First-principles data

| Formula | Symmetry | Functional | Tantalum d-electron density of states at the Fermi level [per eV per Ta atom] |
|---|---|---|---|
| TaVGa | Cmcm | r2SCAN meta-GGA | 0.738 |